Simulation summary

DFT (PBEsol) run on Ca at the Cu(111)/TiN(111) coincidence interface with N-terminated TiN, one solute atom per 0.66 nm², matched at 4:3 surface cells, rotated by 30°, TiN strained by -2.4% and -2.4% (remark: the same calculation in r2SCAN missed its lab check; an idealized interface, with no sites tried inside the TiN; may depend strongly on the coverage; the two sides sheared, so it depends on the coverage) finished: Rice-Wang ΔW_sep per solute, solute retained on the cleaved TiN surface (< 0 embrittling) = -4.01 eV
r2SCAN+rVV10 run on rhombohedral Sb2Te3 (R-3m), Re on Sb's site finished: Q_Bader(Re), q = +1 = 0.50 e, Q_Bader(Re), q = 0 = 0.40 e, Q_Bader(Re), q = -1 = 0.30 e
DFT (LDA) run on wurtzite GaN co-doped with Be (16.7% of cation sites) and Zr (16.7% of cation sites), stress-free, one quasi-random Ga32Be8Zr8N48 cell, uniform polarization reversal through the layered hexagonal structure (remark: not checked against measurements) finished: transition-state energy for polarization switching, relative to the initial polar state = 284.6 meV per formula unit, energy difference between the reversed and initial states at fixed dopant positions = -0.6 meV per formula unit, Ps along c (ΔP/2) = 124.9 μC/cm2
r2SCAN+rVV10 run on uncovered (111) face of CoSi2 with a terminal silicon–cobalt–silicon trilayer, Ga atom (in Cl2Ga; bonded to 2 Cl, and to Co and Si of the surface) of reacted GaCl3 (split into Cl2Ga (on Co and Si) and Cl (on Co and Si)), coverage 0.91 per nm² (remark: other products may be lower) finished: minimum Ga–Cl bond length = 2.11 Å, maximum Ga–Cl bond length = 2.54 Å, Ga(adsorbate)-Co(surface) bond distance = 2.27 Å, Ga(adsorbate)-Si(surface) bond distance = 2.64 Å, vertical position with respect to the top non-H surface atom prior to adsorption = 1.7 Å
harmonic transition-state theory on r2SCAN+rVV10//rev-vdW-DF2 run on SiI2(ads) → SiI(ads) + I(ads) on TaSi2(10-12) (Si termination, Si precoverage 15.7 nm⁻²), 1.53 nm² cell (remark: the same calculation in rev-vdW-DF2 missed its lab check on clean surfaces' barriers; the surface itself rearranges; the layer rearranges into a lower form than its reference; the barrier may be too high, as the path starts above the reactants' lowest state; counts from the reactant's rearranged layer; the top may be too high, as its layer is in a higher form than the reactant's; the layer is metastable) finished: log10(kf/s⁻¹) at 200 °C = 8.9, log10(kf/s⁻¹) at 300 °C = 9.5, log10(kf/s⁻¹) at 400 °C = 10.0, lg(k_rev/s⁻¹) at 300 °C, site-normalised, unit coverages = 6.0
DFT (r2SCAN) run on amorphous In-Zn-O with In:Zn = 2:1, O atom (bonded to 3 In and 1 Zn; 3.73 Å from the defect) at an O vacancy holding one H (charge +1; as H on metal; the missing O was bonded to 4 In; nearest metals In at 1.9 Å, In at 2.4 Å, In at 2.4 Å, In at 2.8 Å and Zn at 3.5 Å) (remark: not checked against measurements; a learned potential made the glass; without the cell's charged background, about 0.2 eV higher per unit of positive charge; with the core hole its sign may differ) finished: initial-state O 1s binding energy relative to the average for oxygen in the defect-free film = 0.07 eV, initial-state O 1s core-level binding energy shift relative to the same atom in the defect-free structure = -0.04 eV
B3LYP-D4/C-PCM run on second transition state in the aqueous cleavage of the Si-O bond of Si(NH2)2(OH)-OSiH3 (a cluster model of silicon oxynitride) by HO2⁻ (keeping its O-O bond), 3 further explicit waters, etchant at 1 mol/L, associative path; at this point: H transfer finished: length of the Si–O bond to the leaving group = 1.763 Å, magnitude of the imaginary vibrational frequency = 655 cm-1
r2SCAN+rVV10 run on amorphous HfOF2 (a-HfOF2), reaction Hf(HCOO)* + 3 F* → Hf vacancy + HfF3(HCOO)(g) at a top Hf atom (originally bonded to 6 F), 1.39 nm² cell (remark: not checked against measurements; one site of one small amorphous model) finished: E_des(etch product) = 3.47 eV